| Formula | Space group | Functional | Result |
|---|---|---|---|
| monoclinic I2 Na1 O6 Rb1 | Pm | DFT (r2SCAN) | lowest zone-center optical phonon frequency (negative if imaginary) -55.89 1/cm; relative permittivity εr (electronic contribution, averaged over directions) 3.207; n∞ (orientational average) 1.791 |
| monoclinic As1 Ga2 Sb5 Sn2 Zn2 | C2 | DFT (r2SCAN) | lowest zone-center optical phonon frequency (negative if imaginary) 43.93 1/cm |